Simulation summary

## monoclinic calcium titanium silicate (C2/c, no. 15), +1.5% isotropic strain within the (100) plane
DFT (LDA) results
computed E<sub>gap</sub>: 3.0 eV

## rhombohedral ordered AlAs<sub>0.5</sub>Sb<sub>0.5</sub> (R3m, no. 160), +1% strain applied along the [11-20] axis
r2SCAN+D3(BJ) results
computed E<sub>gap</sub>: 0.8 eV

## tetragonal ordered Hf<sub>0.5</sub>Zr<sub>0.5</sub>S<sub>2</sub> (P-4m2, no. 115)
DFT-PBEsol results
computed E<sub>gap</sub>: 0.7 eV

## ordered In<sub>0.5</sub>Ga<sub>0.5</sub>S<sub>0.25</sub>Se<sub>0.75</sub>, 2D form, biaxially strained in plane by -0.75%
HSE06@PBE results
computed E<sub>gap</sub>: 2.7 eV

## monoclinic ordered Hf<sub>0.25</sub>Zr<sub>0.75</sub>Si<sub>0.5</sub>Ge<sub>0.5</sub> (Pm, no. 6)
optB88-vdW results
computed E<sub>gap</sub>: 0.0 eV

## tetragonal LaIrIn<sub>5</sub> (P4/mmm, no. 123), (001) biaxial strain, ε<sub>∥</sub> = +1.6%, ε<sub>⊥</sub> = 0
DFT-PBE results
computed E<sub>gap</sub>: 0.0 eV

## orthorhombic MnFeCoNi<sub>5</sub> (Pmmm, no. 47)
DFT-PBE results
computed E<sub>gap</sub>: 0.0 eV

## orthorhombic Ba<sub>4</sub>Ti<sub>3</sub>O<sub>10</sub> (Cmce, no. 64), +2.4% strain applied along the [010] axis
DFT-PBEsol results
computed E<sub>gap</sub>: 1.9 eV

## trigonal ordered ZnSe<sub>0.5</sub>Te<sub>0.5</sub> (P3m1, no. 156)
DFT-HSE06 results
computed E<sub>gap</sub>: 1.1 eV
experimental value: ZnSe0.5Te0.5 (alloy, F-43m): band gap 2.12 eV

## tetragonal ordered Hf<sub>0.25</sub>Zr<sub>0.75</sub>S<sub>2</sub> (P-4m2, no. 115), under 1.5 GPa pressure
GFN1-xTB (tight binding) results
computed E<sub>gap</sub>: 0.6 eV

## monoclinic TiSi<sub>2</sub>O<sub>6</sub> (C2, no. 5), under 7.5 GPa pressure
DFT-HSE06 results
computed E<sub>gap</sub>: 6.2 eV

## orthorhombic TaCl<sub>2</sub>I<sub>2</sub> (Immm, no. 71), applied [010]–[100] shear of +4.5%
PBE0@PBE results
computed E<sub>gap</sub>: 2.6 eV

## paraelectric LiNbO3 (R-3c), -3% biaxial strain in the (11-20) plane
DFT (LDA) results
computed E<sub>gap</sub>: 2.5 eV
experimental value: unstrained LiNbO3 (R3c): band gap 4.0 eV (approximate value)

## cubic K<sub>2</sub>BiNbO<sub>6</sub> (Fm-3m, no. 225), using the K<sub>2</sub>TaNbO<sub>6</sub> cell parameters
HSE06@PBE results
computed E<sub>gap</sub>: 2.6 eV

## cubic indium nitride
DFT-HSE06 results
computed E<sub>gap</sub>: 0.4 eV
experimental value: band gap 0.61 eV (zincblende, direct)

## tetragonal PTO, (110) biaxial strain, ε<sub>∥</sub> = +2%, ε<sub>⊥</sub> = 0
DFT-PBEsol results
computed E<sub>gap</sub>: 1.7 eV